crystal  space group  system  theory  remark  result
NbGa3(101) [I4/mmm]/CaPtO3(010) [Cmcm]  -  -  r²SCAN+rVV10  -  minimum interfacial distance 1.76 Å; potential step due to the interface dipole -2.37 eV
AlP(110) [F-43m]/YNbO4(010) [C2/c]  -  -  r²SCAN+rVV10  -  work of separation 0.913 J/m^2; minimum interfacial distance 1.82 Å; potential step due to the interface dipole 1.14 eV
BaAs2P  C2/m  carriers: holes  HSE06 hybrid DFT  -  minimum effective mass of holes over all directions at the HSE06 level 0.15 mₑ; largest principal hole effective mass (HSE06) 6.04 mₑ; hole density-of-states effective mass (HSE06) 0.58 mₑ; assured DOS mass m_d* for holes from HSE06 0.58 mₑ; hole Fermi surface complexity factor (HSE06) 2.8; assured N_v*K* for holes (HSE06) 2.8
TaNi2(001) [I4/mmm]/AgGaS2(110) [I-42d]  -  -  r²SCAN+rVV10  -  minimum interfacial distance 2.24 Å; potential step due to the interface dipole 0.591 eV
P63/mmc Nb2AlC(0001) on P63/mmc AlTi4N3(0001)  -  -  r²SCAN+rVV10  -  work of separation 5.89 J/m^2; minimum interfacial distance 2.98 Å; CPD 0.0804 eV
R-3m CaCN2(01-12) on Fm-3m PrN(100)  -  -  r²SCAN+rVV10 with HSE06 band edges  4f levels left out  hole barrier from the film into the substrate -2.05 eV; electron barrier from the substrate into the film 2.38 eV
NbIr(101) [P4/mmm]/NiS(10-11) [R3m]  -  -  r²SCAN+rVV10  -  minimum interfacial distance 2.32 Å
junction between β-In0.25Ga1.75O3 and β-Ga2O3 on β-Al0.25Ga1.75O3(−201)  -  -  a dielectric-dependent hybrid+SOC  this method failed a lab check: barrier for holes  hole barrier from the first layer into the second layer 0.168 eV